L12 Fe3Pd in No. 221 was studied in EAM (force field), where its VRH shear modulus G equals 46.09 GPa, its VRH Young's modulus equals 124.7 GPa, its C11 equals 168.0 GPa, its C12 equals 127.2 GPa, its C44 equals 78.88 GPa and its Poisson's ratio (Hill) equals 0.352.